antiperovskite Ca3BiN, donors: 5, acceptors: 5, bias: 0.3 | r2SCAN with spin-orbit coupling | calculated excess of the smallest direct bandgap over the fundamental bandgap: 0.00 eV | electron density-of-states effective mass on the n side: 0.53 mₑ